Calculated properties

Crystal & Symmetry & System & Theory & Remark & Fermi contact term for ⁶⁹Ga [MHz] & Anisotropic part (A∥ − a$_{iso}$)/2 of the ⁶⁹Ga hyperfine interaction [MHz] \\
\hline
α-GaN & - & Ga-site Sr, charge +1, spin 1, about Cs symmetry, nucleus: Ga with 4 N at 1.93 to 1.95 Å, 3.33 Å from the atom with the most spin, mean of 2 alike & r2SCAN on HSE06 geometries & the isotropic part lacks core polarization; in a test radical the isotropic part was over 25% off the all-electron value & -6.39 & 0.29 \\
β-Ga$_2$O$_3$ & C2/m, #12 & complex formed by O-site N and Ga-site Sn, charge +1, spin 1/2, on the Ga site with 6 O at a mean 2.00 Å and the O site with 3 Ga at a mean 1.87 Å, about Cs symmetry, nucleus: Ga with 6 O at 1.93 to 2.09 Å, 3.42 Å from the atom with the most spin & HSE06 & the isotropic part lacks core polarization & -5.36 & 0.38 \\
zinc-blende GaP & - & P-site Si, charge 0, spin 1/2, about Cs symmetry, nucleus: Ga with 3 P at 2.34 to 2.36 Å and 1 Si at 2.45 Å, 2.45 Å from the atom with the most spin & HSE06 & probably depends on the cell's size; sensitive to the k-mesh; the isotropic part lacks core polarization & 23.9 & 40.4 \\
zinc-blende GaAs & F$\bar{4}$3m, #216 & complex formed by a Ga-on-As antisite defect and an As-site vacancy, charge 0, spin 1/2, about C1 symmetry, nucleus: Ga with 3 As at 2.50 to 2.63 Å and 1 Ga at 2.80 Å, 5.2 Å from the atom with the most spin & r2SCAN on HSE06 geometries & the isotropic part lacks core polarization; in a test radical the isotropic part was over 25% off the all-electron value & -51.3 & -1.24 \\